Relaxed structures from a DFT study of the etch step (*O)Si(CH3)3 + HF(g) + MeOH(g) → (*O)SiF(CH3)2 + CH3OH(g) + CH4(g) (HF replacing CH3, with MeOH as the proton's relay) on α-cristobalite SiO2(101) with 2.4 OSiMe3 and 2.4 OH per nm²

They can include metastable forms and reference structures, such as a clean host or a free molecule. Learned potentials proposed many of the starting structures, and made any amorphous part.

A slab (C13FH53O65Si36), relaxed in r2SCAN+rVV10 with the first 40 atoms held:
168
Lattice="12.8567 0 0 -2.0524 12.6918 0 0 0 27.5" pbc="T T F"
H 7.08 2.814 6
H 3.353 5.987 6
H -0.375 9.16 6
H 8.755 12.333 6
H 1.73 0.184 6.474
H 10.859 3.357 6.474
H 7.132 6.53 6.474
H 3.405 9.703 6.474
O 5.86 1.102 7.332
O 2.133 4.275 7.332
O 11.262 7.448 7.332
O 7.535 10.621 7.332
Si 6.589 2.542 7.355
Si 2.862 5.715 7.355
Si -0.866 8.888 7.355
Si 8.264 12.061 7.355
Si 2.254 0.295 7.843
O 9.267 0.518 7.773
Si 11.383 3.467 7.843
O 5.539 3.691 7.773
Si 7.656 6.64 7.843
O 1.812 6.864 7.773
Si 3.929 9.813 7.843
O 10.941 10.037 7.773
O 0 2.816 7.898
O 9.129 5.989 7.898
O 5.402 9.162 7.898
O 1.675 12.335 7.898
Si 5.232 0.017 8.345
O 2.383 1.84 8.29
Si 1.505 3.19 8.345
O 11.512 5.013 8.29
Si 10.634 6.363 8.345
O 7.785 8.186 8.29
Si 6.907 9.536 8.345
O 4.058 11.358 8.29
O 7.806 2.577 8.414
O 4.078 5.75 8.414
O 0.351 8.923 8.414
O 9.481 12.096 8.414
Si 9.103 1.724 8.831
Si 5.375 4.89 8.846
Si 1.65 8.067 8.847
O 10.412 2.67 8.866
O 6.682 5.841 8.865
O 2.955 9.019 8.865
Si 10.776 11.236 8.853
O -0.772 12.186 8.866
O 5.277 0.639 9.832
O 1.554 3.805 9.842
O 10.682 6.985 9.839
O 6.919 10.154 9.847
O 8.86 1.133 10.304
O 5.164 4.276 10.324
O 1.453 7.496 10.342
O 10.568 10.649 10.345
O 0.455 1.889 11.24
O 9.526 5.085 11.197
O 5.83 8.242 11.232
O 2.083 11.427 11.234
Si 4.814 0.207 11.31
Si 1.098 3.37 11.329
Si 10.205 6.55 11.321
Si 6.466 9.726 11.344
O 11.063 0.582 11.639
Si 9.573 1.182 11.745
O 3.7 1.242 11.848
O 7.327 3.732 11.765
Si 5.826 4.326 11.797
O 3.595 6.941 11.807
Si 2.099 7.533 11.824
O -0.154 10.123 11.809
Si -1.666 10.692 11.837
O -0.013 4.401 11.883
O 9.113 7.598 11.877
O 5.377 10.767 11.935
O 6.062 0.249 12.322
Si 12.519 0.91 12.26
O 9.677 2.697 12.315
Si 8.83 4.073 12.254
O 5.908 5.846 12.34
O 11.454 6.554 12.343
Si 5.105 7.259 12.298
O 7.729 9.764 12.348
Si 1.35 10.441 12.284
O 2.344 3.418 12.354
O 2.143 9.047 12.414
O -1.588 12.207 12.407
O 8.688 0.282 12.73
Si 3.593 2.515 12.843
O 4.932 3.419 12.789
O 1.194 6.615 12.784
O 10.304 9.773 12.82
Si -0.131 5.694 12.852
Si 8.962 8.866 12.877
Si 5.284 12.094 12.856
O 12.426 1.562 13.74
O 5.201 7.996 13.717
H 12.051 2.444 13.827
O 8.882 4.7 13.75
O 1.39 11.128 13.78
H 8.324 5.461 13.937
H 1.146 12.06 13.853
O 3.359 1.936 14.327
H 7.564 2.279 14.424
O -0.31 5.194 14.37
H 4.568 7.852 14.449
O 8.72 8.342 14.37
O 5.109 11.815 14.43
H 11.052 7.932 14.846
H -0.053 8.17 14.839
H 6.576 6.19 14.912
H 5.96 1.845 15.002
H 2.244 10.437 15.122
H 9.91 1.088 15.25
H 3.356 4.928 15.193
H 6.162 9.755 15.155
C 7.018 1.853 15.269
H 7.932 12.026 15.29
C -0.893 7.775 15.42
H 0.714 3.22 15.546
H 4.897 4.189 15.641
Si 7.654 0.143 15.665
F 3.49 7.806 15.668
H 3.112 8.739 15.748
C 9.524 0.205 15.762
Si -0.554 5.987 15.819
C 7.142 6.403 15.822
Si 7.913 8.104 15.802
Si 3.081 2.55 15.856
C 3.838 4.249 15.903
O 2.569 10.005 15.94
H 0.853 1.52 15.977
H 10.025 5.041 16.031
H 7.864 5.603 15.997
H 7.155 2.534 16.114
C 6.64 9.419 16.073
C 1.254 2.515 16.179
H -0.968 8.369 16.333
H 1.809 6.453 16.422
H 0.591 10.337 16.493
C 10.931 5.035 16.638
H 6.42 6.366 16.643
H 7.099 10.279 16.562
H 11.25 3.992 16.732
H 5.852 9.041 16.73
H 9.867 0.244 16.799
H 3.636 0.364 16.852
H 3.76 4.71 16.89
C 0.957 5.965 16.899
C 1.541 10.036 16.936
C 3.89 1.403 17.077
H 4.975 1.49 17.085
H 3.801 11.986 17.124
H 1.044 2.758 17.224
H 1.26 4.965 17.202
H 9.872 7.443 17.215
C 9.128 8.236 17.209
H 9.647 9.197 17.188
C 4.862 12.197 17.249
H 1.435 9.037 17.36
H 10.693 5.397 17.64
H 5.345 11.278 17.58
H 1.819 10.737 17.725
H 0.722 6.524 17.812
H 7.025 0.251 18.042
H 3.528 1.616 18.087
H 8.573 8.182 18.151

A slab (C12H48O64Si36), relaxed in r2SCAN+rVV10 with the first 40 atoms held:
160
Lattice="12.8567 0 0 -2.0524 12.6918 0 0 0 27.5" pbc="T T F"
H 7.08 2.814 6
H 3.353 5.987 6
H -0.375 9.16 6
H 8.755 12.333 6
H 1.73 0.184 6.474
H 10.859 3.357 6.474
H 7.132 6.53 6.474
H 3.405 9.703 6.474
O 5.86 1.102 7.332
O 2.133 4.275 7.332
O 11.262 7.448 7.332
O 7.535 10.621 7.332
Si 6.589 2.542 7.355
Si 2.862 5.715 7.355
Si -0.866 8.888 7.355
Si 8.264 12.061 7.355
Si 2.254 0.295 7.843
O 9.267 0.518 7.773
Si 11.383 3.467 7.843
O 5.539 3.691 7.773
Si 7.656 6.64 7.843
O 1.812 6.864 7.773
Si 3.929 9.813 7.843
O 10.941 10.037 7.773
O 0 2.816 7.898
O 9.129 5.989 7.898
O 5.402 9.162 7.898
O 1.675 12.335 7.898
Si 5.232 0.017 8.345
O 2.383 1.84 8.29
Si 1.505 3.19 8.345
O 11.512 5.013 8.29
Si 10.634 6.363 8.345
O 7.785 8.186 8.29
Si 6.907 9.536 8.345
O 4.058 11.358 8.29
O 7.806 2.577 8.414
O 4.078 5.75 8.414
O 0.351 8.923 8.414
O 9.481 12.096 8.414
Si 9.103 1.723 8.834
Si 5.377 4.891 8.847
Si 1.649 8.069 8.84
O 10.41 2.671 8.866
O 6.681 5.845 8.866
O 2.957 9.016 8.865
Si 10.778 11.235 8.854
O -0.774 12.19 8.865
O 5.281 0.634 9.836
O 1.522 3.801 9.85
O 10.676 7.002 9.828
O 6.934 10.15 9.847
O 8.878 1.124 10.309
O 5.181 4.295 10.335
O 1.43 7.487 10.325
O 10.586 10.64 10.345
O 9.598 5.071 11.211
O 2.112 11.412 11.238
Si 4.834 0.19 11.321
O 0.482 1.889 11.299
Si 10.241 6.553 11.314
O 5.866 8.231 11.261
Si 6.503 9.714 11.342
Si 1.117 3.373 11.356
O 11.09 0.574 11.652
Si 9.595 1.165 11.75
O 7.369 3.765 11.743
O 3.627 6.935 11.68
Si 5.859 4.326 11.802
Si 2.132 7.529 11.776
O -0.115 10.097 11.795
Si -1.624 10.669 11.83
O 3.729 1.226 11.875
O 9.131 7.571 11.892
O 5.396 10.729 11.942
O 0.015 4.383 11.976
O 6.103 0.235 12.315
Si 12.545 0.883 12.292
O 9.688 2.676 12.326
O 2.405 3.433 12.328
Si 8.872 4.068 12.257
O 11.522 6.598 12.29
Si 5.099 7.229 12.276
O 7.764 9.758 12.345
Si 1.386 10.427 12.305
O 5.912 5.838 12.386
O 2.207 9.033 12.373
O -1.557 12.183 12.405
O 8.719 0.251 12.737
Si 3.632 2.516 12.846
O 4.99 3.392 12.786
O 1.268 6.601 12.761
O 10.339 9.749 12.81
Si 5.312 12.069 12.85
Si -0.093 5.736 12.861
Si 8.994 8.853 12.874
O 12.443 1.489 13.793
O 8.922 4.68 13.758
O 5.047 7.834 13.781
O 1.428 11.065 13.796
H 12.069 2.369 13.904
H 8.467 5.51 13.925
H 4.666 8.708 13.909
H 1.085 11.955 13.923
O 3.385 1.989 14.344
O -0.314 5.394 14.417
O 8.727 8.33 14.363
O 5.139 11.7 14.404
H -0.008 8.481 14.465
H 7.651 2.154 14.653
H 11.157 8.183 14.859
H 5.969 1.724 14.969
H 3.892 4.926 15.221
C -0.684 8.117 15.244
H 9.893 0.417 15.266
H 6.814 6.05 15.337
H 6.391 9.867 15.302
C 6.98 1.688 15.38
H 0.93 3.605 15.404
H 2.238 6.785 15.538
Si -0.192 6.397 15.75
H 5.247 3.943 15.773
Si 5.466 12.635 15.752
Si 3.17 2.633 15.867
Si 8.067 8.113 15.869
H 0.819 1.965 16.041
C 4.199 4.184 15.962
H 8.388 5.608 16.038
C 1.355 2.912 16.131
C 7.571 6.329 16.077
H -0.597 8.81 16.085
C 6.545 9.154 16.111
C 7.297 12.663 16.102
H 5.653 8.529 16.176
H 7.005 2.307 16.281
C 1.567 6.489 16.348
H 7.72 11.677 16.291
H 10.524 5.603 16.702
H 1.929 5.55 16.763
H 3.299 0.398 16.915
H 4.134 4.655 16.946
H 3.452 11.737 16.851
H 9.544 0.589 16.984
C 11.563 5.625 17.034
H 6.635 9.717 17.041
H 9.645 9.654 16.979
H 4.826 1.261 17.114
C 3.745 1.377 17.109
H 1.171 3.312 17.132
H 7.095 6.226 17.057
H 1.642 7.251 17.129
H 10.216 7.993 17.14
C 9.328 8.62 17.141
C 4.494 11.874 17.144
H 11.874 4.592 17.208
H 4.892 10.896 17.412
H 11.606 6.155 17.988
H 4.514 12.502 18.038
H 3.437 1.683 18.113
H 8.877 8.565 18.136
